Calculated properties

| Crystal | Symmetry | Theory | Remark | Result |
|---|---|---|---|---|
| Zr4C2As | Cmcm | r²SCAN | metallic, and in good metals electrons carry most of the heat | ratio of bulk to shear moduli (K/G) 1.63; speed of sound (longitudinal) 6.77 km s⁻¹; transverse wave speed c_T 3.93 km s⁻¹; average sound velocity 4.36 km s⁻¹; Debye temperature T_D 512 K; minimum phonon thermal conductivity 1.3 W/m·K |
| 2H-PbI2 | P-3m1 | r²SCAN+rVV10 | - | average QTAIM atomic volume of Pb 26.8 Å3; average QTAIM atomic volume of I 49.7 Å3 |
| MgBa7 | Fm-3m | r²SCAN | - | E_f 0.1 eV/atom |
| CuCeLaS4 | P2_1/m | r²SCAN | - | zz component of the La electric-field-gradient tensor in its principal axis system -4.43 ×10²¹ V/m²; EFG asymmetry parameter η at the La site 0.11; magnitude of the La quadrupole coupling constant 22.1 MHz; highest zero-field quadrupole resonance frequency of the La nuclei 4.73 MHz; zz component of the Cu electric-field-gradient tensor in its principal axis system 3.99 ×10²¹ V/m²; EFG asymmetry parameter η at the Cu site 0.86 |
| InZrHfC | P-3m1 | r²SCAN | - | magnitude of the Zr quadrupole coupling constant 20.8 MHz; highest zero-field quadrupole resonance frequency of the Zr nuclei 6.25 MHz; zz component of the In electric-field-gradient tensor in its principal axis system -26.6 ×10²¹ V/m²; EFG asymmetry parameter η at the In site 0.00; magnitude of the In quadrupole coupling constant 497 MHz; highest zero-field quadrupole resonance frequency of the In nuclei 82.8 MHz |
| CuLi2NaH4 | I-42m | r²SCAN shifted to the HSE06 gap | - | n_⊥c (λ = 589 nm) 2.05; real part of the refractive index for E ∥ c at 589 nm 2.11 |
| CdKCs3Cl6 | R-3c | r²SCAN+rVV10 | - | zz component of the Cs electric-field-gradient tensor in its principal axis system -4.80 ×10²¹ V/m²; EFG asymmetry parameter η at the Cs site 0.70; magnitude of the Cs quadrupole coupling constant 0.398 MHz; highest zero-field quadrupole resonance frequency of the Cs nuclei 0.081 MHz; zz component of the K electric-field-gradient tensor in its principal axis system -2.15 ×10²¹ V/m²; EFG asymmetry parameter η at the K site 0.00 |
| SnTl4Se3 | I4/mcm | r²SCAN+rVV10 | - | average QTAIM atomic volume of Tl 26.7 Å3; average QTAIM atomic volume of Sn 24.5 Å3; average QTAIM atomic volume of Se 30.3 Å3 |